[PBEsol] Si: silicon with 2 B added and 4 Si removed, in charge state −1, structure 1ff779: E − E_initial = -3.19 eV
[PBEsol] HfO2: monoclinic HfO2 with 1 Cu, 1 F and 1 H added, and 1 O removed, in charge state +1, structure 7be963: E − E_initial = -1.92 eV
[PBEsol] SiO2: α-quartz with 1 Al, 1 C and 3 H added, and 2 Si removed, in charge state −1, structure b78c40: E − E_initial = -0.33 eV
[PBEsol] Cu: the Cu(111) surface with 2 Cu and 1 Si added, structure b661ea: E − E_initial = -0.60 eV
[PBEsol] Ru: the Ru(0001) surface with 1 C and 3 O added, structure 2096e6: E − E_initial = -0.53 eV
[PBEsol] ZrO2: monoclinic ZrO2 with 2 Al and 1 Cl added, and 2 Zr removed, in charge state −1, structure b98b2e: E − E_initial = -1.51 eV
[PBEsol] BN: monolayer hexagonal BN with 3 C added and 1 N removed, structure 2ff42c: E − E_initial = 1.11 eV
[r2SCAN] Al2O3: the α-Al2O3(0001) surface with 2 Al and 2 F added, and 1 O removed, structure ba6846: E − E_initial = -0.43 eV
[PBEsol] MoSe2: monolayer MoSe2 with 1 C, 1 O and 1 H added, and 1 Se removed, structure 1d3a27: E − E_initial = 2.31 eV
[PBEsol] InP: InP with 3 P removed, in charge state +1, structure 78e4fb: E − E_initial = 0.23 eV
[PBEsol] AlN: AlN with 1 C and 2 O added, and 2 N removed, in charge state −2, structure aa39c0: E − E_initial = -0.35 eV
[PBEsol] GaAs: GaAs with 1 Te added and 3 As removed, in charge state −1, structure c904b8: E − E_initial = -0.47 eV